Simulation summary

Si in place of C close to the boundary between the SiO2 film and the 4H-SiC(1-100) substrate (2.1 Å into the 4H-SiC from interface 2, at a site bonded to 4 Si) was studied in HSE (remark: one site in one model; its depth differs with its charge), where its net spin moment (charge state +2) equals 0.00 μB, its length of the Si atom's shortest bond, to C (charge state +2) equals 1.899 Å and its intrinsic atomic orbital (IAO) charge of the Si atom (charge state +2) equals 0.39 e.